When NbNi4Al5 (P4/mmm) is calculated with r²SCAN, the a is 2.855 angstrom, the unit cell dimension c is 15.58 angstrom, the volumetric mass density is 6.051 g/cm3, the nearest-neighbor distance averaged over all atoms is 2.512 angstrom and the shortest interatomic distance d_min is 2.468 angstrom.
We ran r²SCAN on ordered GeSe0.25Te0.75 (Pm, monoclinic) and found that its a is 4.378 angstrom, its cell length b is 8.235 angstrom and its unit cell dimension c is 6.029 angstrom.
We ran GGA-PBEsol on Y11ErO18 (P31m, trigonal) and found that its a is 6.297 angstrom and its unit cell dimension c is 11.56 angstrom.
We ran r²SCAN on CdHg2SeTe2 (Imm2, orthorhombic) and found that its a is 4.563 angstrom, its cell length b is 4.566 angstrom and its unit cell dimension c is 19.18 angstrom.
When Hf5PtZn4 (P4/mmm) is calculated with r²SCAN, the a is 3.333 angstrom and the unit cell dimension c is 16.01 angstrom.
We ran r²SCAN on Ga8PGeAs5Sb (P1, triclinic) (pair arrangement: intermediate) and found that its a is 7.988 angstrom, its cell length b is 8.063 angstrom, its unit cell dimension c is 13.46 angstrom and its shortest Ge–Ge distance is 5.591 angstrom.
When the point defect Mn_{Nb} (site 2 of 4) in TiTaNb6 (Amm2, orthorhombic) (substitution level 1/24) is calculated with r²SCAN, the a is 4.605 angstrom, the cell length b is 6.591 angstrom, the unit cell dimension c is 9.311 angstrom, the mean dopant–neighbour distance over the 8 closest atoms is 2.733 angstrom and the relative variation of the volume per atom is -1.343 %.
When the point defect In_{Pb} (site 3 of 3) in Pb3TiSn2O9 (P3m1, trigonal) (substitution level 1/6) is calculated with r²SCAN, the a is 5.712 angstrom, the unit cell dimension c is 7.075 angstrom, the mean dopant–neighbour distance over the 3 closest atoms is 2.321 angstrom and the relative variation of the volume per atom is -0.114 %.
When the point defect Zn_{Cu} in ScTiCu4GaAl (P4/mmm, tetragonal) (substitution level 1/16) is calculated with r²SCAN, the a is 4.265 angstrom, the unit cell dimension c is 6.144 angstrom, the mean dopant–neighbour distance over the 14 closest atoms is 2.818 angstrom and the relative variation of the volume per atom is 0.619 %.
When the point defect Al_{In} (14-fold site) in LaY2In3 (P4/mmm, tetragonal) (substitution level 1/12) is calculated with r²SCAN, the a is 3.792 angstrom, the unit cell dimension c is 11.53 angstrom, the mean dopant–neighbour distance over the 14 closest atoms is 3.440 angstrom and the relative variation of the volume per atom is -0.882 %.
We ran r²SCAN on a two-dimensional structure of RuTlOCl4 and found that its a is 3.665 angstrom, its cell length b is 7.088 angstrom and its thickness between the outermost atoms is 3.273 angstrom.
We ran HSE on CsCl2 (I4/mmm, tetragonal) and found that its a is 4.877 angstrom and its unit cell dimension c is 21.63 angstrom.
When the point defect Re_{Cu} in Ba2CuO3 (Immm, orthorhombic) (substitution level 1/5) is calculated with r²SCAN, the a is 3.804 angstrom, the cell length b is 4.304 angstrom, the unit cell dimension c is 12.99 angstrom, the mean dopant–neighbour distance over the 4 closest atoms is 1.879 angstrom and the relative variation of the volume per atom is 4.189 %.
When the point defect Cu_{Ge} (next to 1 S and 2 Se) in Ge7S3SeTe3 (P1, triclinic) (substitution level 1/14) is calculated with GGA-PBEsol, the a is 3.894 angstrom, the cell length b is 4.188 angstrom, the unit cell dimension c is 19.86 angstrom, the mean dopant–neighbour distance over the 3 closest atoms is 2.316 angstrom and the relative variation of the volume per atom is -0.804 %.
When the point defect Sb_{S} (next to 2 Cd and 2 Mg) in ordered Mg0.4Cd0.2Zn0.4S (I-4m2, tetragonal) (substitution level 1/25) is calculated with HSE, the a is 3.964 angstrom, the unit cell dimension c is 28.52 angstrom, the mean dopant–neighbour distance over the 4 closest atoms is 2.747 angstrom and the relative variation of the volume per atom is 1.464 %.
When the point defect Ti_{Hf} in HfNbWC3 (P3m1, trigonal) (substitution level 1/4) is calculated with r²SCAN, the a is 3.160 angstrom, the unit cell dimension c is 7.734 angstrom, the mean dopant–neighbour distance over the 6 closest atoms is 2.230 angstrom and the relative variation of the volume per atom is -1.126 %.
We ran r²SCAN on the point defect Cd_{Ag} in stannite-type Ag2ZnSnS4 (substitution level 1/8) and found that its a is 5.551 angstrom, its unit cell dimension c is 12.06 angstrom, its mean dopant–neighbour distance over the 4 closest atoms is 2.550 angstrom and its relative variation of the volume per atom is 1.367 %.
When Ta4WC5 (I4/mmm) is calculated with r²SCAN, the a is 3.143 angstrom, the unit cell dimension c is 22.19 angstrom, the volumetric mass density is 14.66 g/cm3, the nearest-neighbor distance averaged over all atoms is 2.209 angstrom and the shortest interatomic distance d_min is 2.194 angstrom.
We ran r²SCAN on Ga2NAs (Pm, monoclinic) and found that its a is 6.260 angstrom, its cell length b is 3.585 angstrom and its unit cell dimension c is 8.863 angstrom.
We ran r²SCAN on a two-dimensional structure of ordered PbS0.5Te0.5 and found that its a is 4.419 angstrom, its cell length b is 4.649 angstrom, its nearest-neighbor distance averaged over all atoms is 2.800 angstrom, its thickness between the outermost atoms is 2.966 angstrom and its average bond length from Te to its 5 closest atoms is 3.170 angstrom.
When MnAlB (C2/m, monoclinic) is calculated with r²SCAN, the a is 7.531 angstrom, the cell length b is 2.928 angstrom and the unit cell dimension c is 5.600 angstrom.
We ran r²SCAN on the point defect Se_{N} (next to 3 Hf and 3 Zr) in ordered Hf0.375Zr0.5Ti0.125N (R-3m, rhombohedral) (substitution level 1/16) and found that its a is 6.479 angstrom, its unit cell dimension c is 16.00 angstrom, its mean dopant–neighbour distance over the 6 closest atoms is 2.521 angstrom and its relative variation of the volume per atom is 4.490 %.
We ran r²SCAN on the point defect Y_{Zr} in ZrPtGa (P-62c, hexagonal) (substitution level 1/12) and found that its a is 7.179 angstrom, its unit cell dimension c is 7.141 angstrom, its mean dopant–neighbour distance over the 15 closest atoms is 3.170 angstrom and its relative variation of the volume per atom is 0.907 %.
We ran r²SCAN on Sn5Ge3Si4 (P3m1) and found that its a is 4.204 angstrom and its unit cell dimension c is 20.96 angstrom.